Simulation summary

Task: estimate the r²SCAN+SOC result for the (110) surface of HfZrBi (I4mm) (5.3 Å film).
Answer: work function 3.88 eV

Q: What does mBEEF give for the Sc<sub>2</sub>Cu<sub>2</sub>Zn (100) surface (P4/mbm, tetragonal) (7.0 Å film)?
A: The work function is 3.51 eV.

Q: What does DFT-HSE06 give for a (111) film of YbSn3 (about 11 Å thick, with Pb for the outermost Sn)?
A: The work function is 3.65 eV.

Q: What does DFT-PBEsol give for the (100) surface of K2NaCdF6 (I4/m) (9.0 Å film)?
A: The work function is 7.67 eV.

Q: What does DFT-PBEsol give for the Ti<sub>5</sub>Co (10-10) surface (P6<sub>3</sub>/mmc, hexagonal) (4.7 Å film)?
A: The work function is 3.90 eV.

Q: What does DFT-PBEsol give for the (10-10) surface of Nb4W3Mo2 (P-3m1) (7.8 Å film)?
A: The work function is 4.04 eV.

Q: What does DFT-r2SCAN give for the (11-20) surface of Hf3NbC2Si2 (P3m1) (4.8 Å film)?
A: The work function is 3.34 eV.

Task: estimate the HSE12s result for the (100) surface of Sc5AsSe5 (C2/m) (17.1 Å film).
Answer: work function 3.54 eV

Task: estimate the DFT-r2SCAN result for the Co<sub>3</sub>CuAl<sub>2</sub> (110) surface (P4mm, tetragonal) (7.9 Å film).
Answer: work function 4.68 eV

Task: estimate the AM05 result for the PdZn<sub>5</sub> (010) surface (Cmmm, orthorhombic) (5.8 Å film).
Answer: work function 3.31 eV

Q: What does DFT-PBEsol give for the Ti<sub>4</sub>Rh<sub>5</sub>Al (101) surface (P4/mmm, tetragonal) (11.5 Å film)?
A: The work function is 3.90 eV.

Task: estimate the HISS result for the ZrMoO<sub>4</sub> (100) surface (Cmmm, orthorhombic) (10.0 Å film) (remark: doubtful: this k-mesh is coarse for a metal).
Answer: work function 5.42 eV